InGaZnO4 in a low-density amorphous state at 5.53 g/cm³, O atom (neighbours Ga at 1.83 Å (which has 4 O), Ga at 1.92 Å (4 O), In at 2.06 Å (5 O); 1.38 Å from the defect) at an O vacancy (charge +2; the missing O was bonded to 1 In, 2 Ga and 1 Zn; nearest metals Ga at 2.1 Å, Ga at 2.2 Å, In at 2.5 Å, Zn at 2.8 Å and Ga at 3.7 Å) by LAK on r2SCAN geometries (remark: such values missed their lab check; a learned potential made the glass) => ¹⁷O NMR quadrupolar coupling parameter C_Q 4.22 MHz, quadrupolar asymmetry parameter η_Q 0.21